First-principles data

Task: estimate the ωB97M-V/SMD//B3LYP-D4 result for the intermediate in the aqueous cleavage of the Ge-Si bond of Ge(SiH3)(OH)2-SiH3 (a cluster model of SiGe) by water (6 further explicit waters, in pure water, direct path with no adduct; at this point: with the bond broken and a new group on the center).
Answer: net atomic charge of the germanium centre from intrinsic atomic orbitals 1.31 e and IAO charge on the leaving Si -0.28 e

Q: What does ωB97M-V/SMD//B3LYP-D4 give for the intermediate in the aqueous cleavage of the Ge-Ge bond of GeH3-GeH3 (a cluster model of germanium) by NH2O⁻ (3 further explicit waters, etchant at 1 mol/L, direct path with no adduct; at this point: with the bond broken and a new group on the center)?
A: The net atomic charge of the germanium centre from intrinsic atomic orbitals is 0.82 e, the IAO charge on the leaving Ge is -0.42 e and the Wiberg index of the Ge–O bond just formed is 0.68.

Task: estimate the ωB97M-V/SMD//B3LYP-D4 result for the intermediate state in Ge-Si bond cleavage by HF(aq) in SiGe modeled as the cluster Ge(SiH3)(OH)2-SiH3 (2 further explicit waters, etchant at 1 mol/L, direct path with no adduct; at this point: with the bond broken and a new group on the center).
Answer: net atomic charge of the germanium centre from intrinsic atomic orbitals 1.37 e, IAO charge on the leaving Si -0.21 e and Wiberg index of the Ge–F bond just formed 0.60